Computed values

amorphous InGaZnO4, O atom (bonded to 2 In, 1 Ga and 1 Zn; to 1 In, 1 Ga and 1 Zn without the defect; 3.87 Å from the defect) at an O vacancy holding one H (charge -1; as H on metal; the missing O was bonded to 2 In and 2 Zn; nearest metals Zn at 1.6 Å, Zn at 2.2 Å, In at 2.3 Å, In at 2.6 Å and Zn at 3.1 Å) / HSE06 on r²SCAN geometries (remark: such values missed their lab check; a learned potential made the glass; it may ionize in a larger cell; metals trap two of the electrons, and in HSE06 such forms are almost never as stable as charge +1; includes a lasting rearrangement of the glass) / ¹⁷O QCC (C_Q) 3.91 MHz